Simulation summary

crystal & space group & theory & remark & GaAl$_{2}$PSb$_{2}$–InAl$_{2}$PSb$_{2}$ mixing energy (Imm2 endmembers as reference) [meV/atom] \\
\hline
Al4 Ga1 In1 P2 Sb4 & Cm, no. 8 & vdW-DF-cx & doubtful: it includes the strain energy of another functional's geometry & 0.882 \\